Calculated properties

When K impurity in ruthenium aluminide in Pm3̄m (element-rich limits at μi = μi(pure element) or where a vacancy formation energy reaches zero, other compounds neglected) is calculated with RPBE on r2SCAN geometries (remark: the same calculation in r2SCAN missed its lab check; this route is in doubt), the Ru-rich equilibrium activation enthalpy of diffusion via V_Al, with its most stable site as the zero of energy is 5.07 eV and the equilibrium activation energy for diffusion by the Al vacancy mechanism, relative to its most stable site (Al-rich limit) is 8.88 eV.

When Ag impurity in purple gold in Fm3̄m (element-rich limits at μi = μi(pure element) or where a vacancy formation energy reaches zero, other compounds neglected) is calculated with DFT-r2SCAN (remark: this method missed its lab check), the Au-rich equilibrium activation enthalpy of diffusion via V_Al, with its most stable site as the zero of energy is 2.12 eV and the equilibrium activation energy for diffusion by the Al vacancy mechanism, relative to its most stable site (Al-rich limit) is 4.00 eV.

We ran optB86b-vdW on r2SCAN geometries on Co impurity in niobium trialuminide in I4/mmm (element-rich limits at μi = μi(pure element) or where a vacancy formation energy reaches zero, other compounds neglected) (remark: the same calculation in r2SCAN missed its lab check) and found that its Nb-rich equilibrium activation enthalpy of diffusion via V_Al, with its most stable site as the zero of energy is 2.97 eV and its equilibrium activation energy for diffusion by the Al vacancy mechanism, relative to its most stable site (Al-rich limit) is 4.81 eV.